Q: What does r2SCAN on HSE06 geometries give for a nearest-neighbor F_{O}–F_{O} pair in rutile TiO₂ (charge +1, spin 1/2, about C1 symmetry, nucleus: F with 3 Ti at 2.12 to 2.14 Å, part of the defect, 6.78 Å from the atom with the most spin) (remark: this charge is never the stable one; in a test radical the isotropic part was over 25% off the all-electron value)?
A: The a_iso(¹⁹F) is -0.05 MHz and the anisotropic hf coupling A_aniso of ¹⁹F (A∥ = A_iso + 2A_aniso) is 0.16 MHz.

Task: estimate the DD-PBE0 on HSE06 geometries result for a nearest-neighbor F_{O}–P_{Si} pair in ZrSiO₄ (I4₁/amd) (charge -1, spin 1/2, about C1 symmetry, nucleus: F with 2 Zr at 2.10 to 2.18 Å, 3 O at 2.32 to 2.40 Å and 1 P at 2.40 Å, part of the defect, 2.18 Å from the atom with the most spin) (remark: this charge is never the stable one).
Answer: a_iso(¹⁹F) 14.0 MHz, anisotropic hf coupling A_aniso of ¹⁹F (A∥ = A_iso + 2A_aniso) 37.0 MHz and net spin within the atom's Voronoi cell 0.059 electrons